Simulation summary

When an O atom (bonded to 1 In, 1 Ga and 2 Zn; 3.22 Å from the defect) at an O vacancy holding one H (charge -1; as H on metal; the missing O was bonded to 1 In and 3 Zn; nearest metals Zn at 1.7 Å, Zn at 1.9 Å, Zn at 2.0 Å, In at 2.4 Å and Zn at 3.6 Å) in non-crystalline In–Ga–Zn oxide with [In]:[Ga]:[Zn] = 1:1:4 is calculated with r2SCAN meta-GGA (remark: such values missed their lab check; a learned potential made the glass; it may ionize in a larger cell; metals trap two of the electrons, and in HSE06 such forms are almost never as stable as charge +1; includes a lasting rearrangement of the glass), the C_Q (e²qQ/h) of ¹⁷O is 2.89 MHz and the electric field gradient asymmetry parameter is 0.75.
When an O atom (bonded to 3 In; 3.90 Å from the defect) at interstitial H (charge +1; as a hydroxyl; nearest metals Zn at 2.5 Å, Zn at 2.5 Å, In at 2.7 Å, In at 3.0 Å and In at 3.0 Å) in amorphous In-Zn-O with In:Zn = 1:1 is calculated with HSE06 on r2SCAN geometries (remark: such values missed their lab check; a learned potential made the glass), the C_Q (e²qQ/h) of ¹⁷O is 3.85 MHz.
We ran LAK on r2SCAN geometries on an O atom (bonded to 3 Ga; 3.16 Å from the defect) at interstitial H (charge +1; as a hydroxyl; nearest metals Ga at 2.5 Å, Ga at 2.5 Å, Ga at 2.6 Å, Ga at 2.8 Å and Ga at 2.8 Å) in glassy Ga2O3 (remark: such values missed their lab check; a learned potential made the glass) and found that its C_Q (e²qQ/h) of ¹⁷O is 4.58 MHz.
When an O atom (bonded to 1 In, 1 Ga and 1 Zn at 1.80 to 2.10 Å) in amorphous In-Ga-Zn oxide (In:Ga:Zn = 1:2:1) (defect-free, quenched sample 5) is calculated with LAK on r2SCAN geometries (remark: such values missed their lab check; a learned potential made the glass), the C_Q (e²qQ/h) of ¹⁷O is 4.30 MHz.
When an O atom (bonded to 3 In and 1 Ga; 3.57 Å from the defect) at two interstitial H from a split H2 (charge 0; as one H on metal and a hydroxyl; the metals nearest to either H are In at 1.7 Å, Ga at 2.5 Å, In at 2.7 Å, In at 2.8 Å and In at 3.0 Å) in amorphous In-Ga-O with In:Ga = 2:1 is calculated with r2SCAN meta-GGA (remark: such values missed their lab check; a learned potential made the glass), the C_Q (e²qQ/h) of ¹⁷O is -3.46 MHz and the electric field gradient asymmetry parameter is 0.72.
When an O atom (bonded to 2 In and 2 Zn at 1.99 to 2.19 Å) in non-crystalline In–Ga–Zn oxide with [In]:[Ga]:[Zn] = 5:1:3 (no defects, quench #6) is calculated with LAK on r2SCAN geometries (remark: such values missed their lab check; a learned potential made the glass), the C_Q (e²qQ/h) of ¹⁷O is 3.16 MHz.
We ran LAK on r2SCAN geometries on an O atom (bonded to 1 In and 2 Ga; 3.02 Å from the defect) at an O vacancy holding one H (charge +1; as H on metal; the missing O was bonded to 1 In and 2 Ga; nearest metals Ga at 1.6 Å, In at 2.3 Å, Ga at 2.7 Å, Ga at 2.9 Å and Ga at 3.2 Å) in amorphous In-Ga-O with In:Ga = 1:5 (remark: such values missed their lab check; a learned potential made the glass; includes a lasting rearrangement of the glass) and found that its C_Q (e²qQ/h) of ¹⁷O is 4.67 MHz.
We ran r2SCAN with semicore states on an O atom (bonded to 4 In at 2.11 to 2.18 Å) in glassy In2O3 (no defects, quench #5) (remark: such values missed their lab check; a learned potential made the glass) and found that its C_Q (e²qQ/h) of ¹⁷O is -1.12 MHz.